Simulation summary

According to rVV10, a 2D sheet of Pt<sub>2</sub>Se<sub>3</sub>Te in #12 (2 layers) has a cleavage energy of 0.59 J/m^2.
According to PET-MAD-S 1.6+D3(BJ) (machine-learned potential), a 2D sheet of C<sub>3</sub>NH<sub>5</sub>Br in #2 (2 layers) has a cleavage energy of 0.28 J/m^2.
According to r2SCAN+D3(BJ), a sheet of ZrS2 in R-3m (4 layers) has a cleavage energy of 0.33 J/m^2.
According to r2SCAN+D3(BJ), a 2D sheet of Mo<sub>2</sub>TaS<sub>6</sub> in #8 (1 layer) has a cleavage energy of 0.49 J/m^2.